Calculated properties

[HSE06 on r2SCAN+rVV10 geometries] Ca-doped m-HfO2 (P21/c), 6.25 cat% Ca, with 3.12% compensating O vacancies, stress-free, one quasi-random Hf30Ca2O62 cell (remark: not checked against measurements): ΔE relative to the polar Pca2_1 phase = -54.0 meV per formula unit
[DFT-LDA] antipolar Pbca phase of Hf0.5Zr0.5O2 with 3.12% cation-site Gd and 1.56% anion-site F substitution, stress-free, one quasi-random Zr16Hf15GdO63F cell (remark: not checked against measurements): ΔE relative to the polar Pca2_1 phase = -14.1 meV per formula unit
[DFT-LDA] m-phase ZrO2 (P21/c) with a germanium content of 6.25% of all cations, stress-free, one quasi-random Zr30Ge2O64 cell (remark: not checked against measurements): ΔE relative to the polar Pca2_1 phase = -34.7 meV per formula unit
[r2SCAN meta-GGA] non-polar orthorhombic (Pbcn) Hf0.5Zr0.5O2 with Sc on 6.25% of the cation sites, compensating vacancies on 1.56% of the O sites and uncompensated vacancies on 1.56% of the O sites, stress-free, one quasi-random Hf15Zr15Sc2O62 cell (remark: not checked against measurements; an electronic state is unsure): ΔE relative to the polar Pca2_1 phase = 80.6 meV per formula unit
[r2SCAN meta-GGA] t-ZrO2 (space group P42/nmc) co-doped with 6.25% La and 3.12% Ce on cation sites plus 1.56% compensating V_O per O site, stress-free, one quasi-random Zr29La2CeO63 cell (remark: the same calculation in r2SCAN+rVV10 missed its lab check): ΔE relative to the polar Pca2_1 phase = 0.9 meV per formula unit
[r2SCAN+rVV10] vacancy-compensated antipolar Pbca-ZrO2 (6.25 cation% Gd, 6.25 cation% Ga, 3.12% of O sites vacant), stress-free, one quasi-random Zr28Gd2Ga2O62 cell (remark: not checked against measurements): ΔE relative to the polar Pca2_1 phase = -0.3 meV per formula unit
[DFT-LDA] nonpolar Pbcn phase of HfO2 with 3.12% cation-site Y and 1.56% anion-site F substitution, stress-free, one quasi-random Hf31YO63F cell (remark: not checked against measurements): ΔE relative to the polar Pca2_1 phase = 128.2 meV per formula unit
[DFT (PBEsol)] non-polar orthorhombic (Pbcn) HfO2 with Ca on 3.12% of the cation sites, compensating vacancies on 1.56% of the O sites and uncompensated vacancies on 1.56% of the O sites, stress-free, one quasi-random Hf31CaO62 cell (remark: not checked against measurements): ΔE relative to the polar Pca2_1 phase = 87.8 meV per formula unit
[DFT-LDA] Ce-substituted tetragonal ZrO2 (P42/nmc) with a dopant cation fraction of 12.5% and dopant clustering on neighboring sites, stress-free, Zr28Ce4O64 cell (remark: the same calculation in r2SCAN+rVV10 missed its lab check): ΔE relative to the polar Pca2_1 phase = -14.1 meV per formula unit
[HSE06 on r2SCAN+rVV10 geometries] (La, Ta) co-doped monoclinic HfO2 (P21/c) with 12.5% La and 12.5% Ta on the cation sites, stress-free, one quasi-random Hf24La4Ta4O64 cell (remark: not checked against measurements; the polar phase is strongly distorted): ΔE relative to the polar Pca2_1 phase = -8.3 meV per formula unit
[HSE06 on r2SCAN+rVV10 geometries] Co-doped m-HfO2 (P21/c), 9.38 cat% Co, with 4.69% compensating O vacancies, stress-free, one quasi-random Hf29Co3O61 cell (remark: not checked against measurements): ΔE relative to the polar Pca2_1 phase = -62.0 meV per formula unit
[r2SCAN+rVV10] Si-doped monoclinic ZrO2 (P21/c) with 3.12% of cation sites doped and uncompensated O vacancies on 3.12% of O sites, stress-free, one quasi-random Zr31SiO62 cell (remark: not checked against measurements): ΔE relative to the polar Pca2_1 phase = -29.6 meV per formula unit